First-principles data

According to SG4, triclinic GaAlPd2Te8 in P-1 has a DOS near E_F (about ±0.4 eV) of 0.459 states/eV per atom.

At the DFT (PBEsol) level, rhombohedral cobalt aluminide in R-3m shows a DOS near E_F (about ±0.4 eV) of 0.501 states/eV per atom, a Hill shear modulus of 124.3 GPa, a polycrystalline Young's modulus (Hill) of 307.5 GPa, an elastic stiffness constant C11 of 317.1 GPa, an elastic stiffness constant C12 of 132.9 GPa and an elastic stiffness constant C44 of 152.0 GPa. In experiments on CoAl (B2, Pm-3m), the Young's modulus is 294 GPa.